When AgMgBaGe2 (I-4m2, no. 119) is calculated with PET-OMAD-S (machine-learned potential), the incompressibility is 54 GPa.

We ran r2SCAN on Cd2RbCsP2 (P4mm, no. 99) ((001) in-plane biaxial strain of -0.8%) (remark: without LO-TO splitting) and found that its highest-frequency Γ mode without LO–TO splitting is 250 cm⁻¹.

When Rb3KGe2As4 (Cm, no. 8) is calculated with r2SCAN, the E_form is -0.52 eV per atom.

We ran PET-MAD-S 1.6 (machine-learned potential) on B6P (R-3m, no. 166) and found that its cell volume per atom is 8.7 Å3/atom.